First-principles data

1. orthorhombic LiSc2O3 (lithium scandium oxide) (space group Cmcm): r2SCAN average volume per atom 10.2 Å³/atom
2. Fe2O2(TeO3) (space group P21/c): r²SCAN+U average volume per atom 12.6 Å³/atom
3. NbWO4 (space group I41md): r²SCAN+U average volume per atom 12.0 Å³/atom
4. rhombohedral Cu2OsTaO6 (copper osmium tantalum oxide) (space group R-3): r²SCAN+U average volume per atom 10.8 Å³/atom